Calculations on F2HK3 [Immm, No. 71] with r2SCAN+D3(BJ)-ATM yield an electron band mass of 1.06 m_e.